{"formula": "GaN (gallium mononitride)", "case": "platinum substituting for gallium (Pt_Ga), charge -1, spin 1, about C3v symmetry, nucleus: Ga with 4 N at 1.91 to 1.97 Å, 3.18 Å from the atom with the most spin, mean of 6 alike", "xc": "HSE06 hybrid DFT", "remark": "the isotropic part lacks core polarization", "A_iso(⁶⁹Ga) [MHz]": -13.3, "anisotropic part (A∥ − a_iso)/2 of the ⁶⁹Ga hyperfine interaction [MHz]": 0.85}
{"formula": "beta-gallium sesquioxide", "sg": "C2/m", "case": "carbon–chlorine defect pair (C_O–Cl_O), charge 0, spin 1/2, on the O site with 3 Ga at a mean 1.91 Å and the O site with 4 Ga at a mean 2.01 Å, about Cs symmetry, nucleus: Ga with 5 O at 1.91 to 2.09 Å and 1 C at 2.19 Å, 2.19 Å from the atom with the most spin", "xc": "DD-PBE0 on HSE06 geometries", "remark": "this charge is never the stable one; the isotropic part lacks core polarization", "A_iso(⁶⁹Ga) [MHz]": 365, "anisotropic part (A∥ − a_iso)/2 of the ⁶⁹Ga hyperfine interaction [MHz]": 35.2}
{"formula": "InGaZnO₄ (indium gallium zinc oxide)", "sg": "P2/m", "case": "rhenium substituting for gallium (Re_Ga), Ga and Zn ordered in rows, charge +2, spin 1, about Cs symmetry, nucleus: Ga with 4 O at 1.85 to 1.91 Å, 3.26 Å from the atom with the most spin", "xc": "HSE06 hybrid DFT", "remark": "the isotropic part lacks core polarization", "A_iso(⁶⁹Ga) [MHz]": 40.4, "anisotropic part (A∥ − a_iso)/2 of the ⁶⁹Ga hyperfine interaction [MHz]": 1.79}
{"formula": "GaP (gallium monophosphide)", "case": "gallium on the phosphorus site (Ga_P), charge -1, spin 1/2, about Cs symmetry, nucleus: Ga with 3 P at 2.35 to 2.37 Å and 1 Ga at 2.52 Å, 2.52 Å from the atom with the most spin", "xc": "HSE06 hybrid DFT", "remark": "the isotropic part lacks core polarization", "A_iso(⁶⁹Ga) [MHz]": 626, "anisotropic part (A∥ − a_iso)/2 of the ⁶⁹Ga hyperfine interaction [MHz]": 79.1}
{"formula": "zinc-blende GaAs", "sg": "F-43m", "case": "Te on As's site next to a vacancy of Ga, charge -1, spin 1/2, about Cs symmetry, nucleus: Ga with 4 As at 2.45 to 2.48 Å, 2.45 Å from the atom with the most spin, mean of 2 alike", "xc": "HSE06 hybrid DFT", "remark": "sensitive to the k-mesh; the isotropic part lacks core polarization", "A_iso(⁶⁹Ga) [MHz]": -39.6, "anisotropic part (A∥ − a_iso)/2 of the ⁶⁹Ga hyperfine interaction [MHz]": 6.10}
{"formula": "MgO", "sg": "Fm-3m", "case": "Ga on Mg's site next to a vacancy of Mg, charge 0, spin 1/2, about Cs symmetry, nucleus: Ga with 6 O at 1.95 to 2.13 Å, part of the defect, 4.6 Å from the atom with the most spin", "xc": "HSE06 hybrid DFT", "remark": "HSE06, which gave the structure, may spread the hole too far; the isotropic part lacks core polarization", "A_iso(⁶⁹Ga) [MHz]": -2.33, "anisotropic part (A∥ − a_iso)/2 of the ⁶⁹Ga hyperfine interaction [MHz]": 0.22}